First-principles data

Within r²SCAN+rVV10, the (011) surface of MnPS3 (C2/m) (ending in half a plane of S over half a plane of S, MnP, half a plane of S and 2 S, from the bulk band edges) is found to have an electron affinity of 4.01 eV.

Within DFT-HSE06, SrTi(PO4)2(20-1) (C2/c) (terminated by a half layer of SrO2, with 2 O beneath, from the bulk band edges) is found to have an electron affinity of 4.31 eV.

Within DFT-HSE06, Ba3(CO3)Cl4(011) (Pnma) (terminated by 2 Cl, with Ba beneath, from the bulk band edges) is found to have an electron affinity of 1.13 eV.

The (100) surface of Cs3NpO4(OH)2·3H2O (C2/c) (ending in half a plane of CsO over H, from the bulk band edges) was studied in DFT-r2SCAN, where its electron affinity equals 3.26 eV.

The (102) surface of Rb2In3 (I4/mmm) (ending in RbIn2 over Rb2In2, from the bulk band edges) was studied in DFT-r2SCAN, where its electron affinity equals 1.67 eV.

Within DFT-HSE06, Sb3AsTe6(10-1) (P2_1/m) (Te-terminated, with Sb, Te and Sb beneath, from the bulk band edges) is found to have an electron affinity of 4.36 eV.

Within DFT-r2SCAN, the (100) surface of SrMgB2O5 (P21/c) (ending in O over O and SrB, from the bulk band edges) is found to have an electron affinity of 0.85 eV.

Within DFT-HSE06, the (20-1) surface of C8H10K4O13 (C2) (ending in H over O, from the bulk band edges) is found to have an electron affinity of -0.51 eV.

Rb3Cu2Cl7(010) (Ccce) (Cl-terminated, with Rb beneath, from the bulk band edges) was studied in DFT-HSE06, where its electron affinity equals 3.61 eV.

MgMo2O5(100) (Cmcm) (MgMo2O5-terminated, with MgMo2O5 beneath, from the bulk band edges) was studied in r²SCAN+U, where its electron affinity equals 3.01 eV.

BaCaMgSbAs(100) (Cmc2_1) (BaCaMgSbAs-terminated, with BaCaMgSbAs beneath, from the bulk band edges) was studied in r²SCAN+rVV10, where its electron affinity equals 2.95 eV.

Within DFT-r2SCAN, BeZnGe2As4(110) (I-4) (BeGeAs2-terminated, with As beneath, from the bulk band edges) is found to have an electron affinity of 4.26 eV.

Within DFT-HSE06, the (001) face of dizirconium oxide phosphate (Zr2O(PO4)2) (Cmce) (O-terminated, with P beneath, from the bulk band edges) is found to have an electron affinity of 5.02 eV.

Within DFT-HSE06, YSc3(BO3)4(010) (P-1) (terminated by 2 O, with YScB2O2 beneath, from the bulk band edges) is found to have an electron affinity of 1.76 eV.

Within DFT-HSE06, Ag2Te4O11(001) (P-1) (terminated by a half layer of Te, with Ag beneath, from the bulk band edges) is found to have an electron affinity of 3.82 eV.

Dy2Cu(SO4)2(TeO3)2(011) (P-1) (terminated by a half layer of O, with a half layer of S2O2, O, a half layer of O and Dy beneath, from the bulk band edges) was studied in DFT-r2SCAN (remark: 4f levels left out), where its electron affinity equals 6.97 eV.

layered perovskite calcium pyroniobate(10-1) (P2_1) (O-terminated, with O and Ca beneath, from the bulk band edges) was studied in DFT-r2SCAN, where its electron affinity equals 3.38 eV.

Ba6ZrS8(210) (Fm-3m) (S-terminated, with Ba4S2 beneath, from the bulk band edges) was studied in r²SCAN+rVV10, where its electron affinity equals 1.98 eV.

β-distrontium silicate(010) (terminated by a half layer of Sr2O2, with Sr beneath, from the bulk band edges) was studied in DFT-r2SCAN, where its electron affinity equals -0.91 eV.

Within DFT-HSE06, Na3Mn2SbO6(010) (C2/m) (NaMn-terminated, with 2 O beneath, from the bulk band edges) is found to have an electron affinity of 1.72 eV.

Within DFT-HSE06, Mg3Nb2O8(20-1) (C2/m) (Mg2O2-terminated, with O beneath, from the bulk band edges) is found to have an electron affinity of 1.14 eV.

The (110) surface of chalcopyrite CuBSe2 (I-42d) (ending in Se over CuB, from the bulk band edges) was studied in DFT-HSE06, where its electron affinity equals 3.00 eV.

The (10-1) surface of CuGeF6 (P-1) (ending in F over 2 F, from the bulk band edges) was studied in DFT-HSE06, where its electron affinity equals 5.48 eV.

Within DFT-r2SCAN, the (11-20) face of barium borophosphate (BaBPO5) (P3_221) (terminated by 2 O, with BaP, 2 O and 2 B beneath, from the bulk band edges) is found to have an electron affinity of 0.61 eV.